| Crystal | Space group | Functional | Incompressibility [GPa] |
|---|---|---|---|
| Li4PtZnGe2 | R3m | r2SCAN | 72 |
| GdNbReB6 | Pmma | r2SCAN | 253 |
| CeBeN2 | I-42d | r2SCAN | 158 |
| Y3Au7In2 | P-3m1 | r2SCAN | 104 |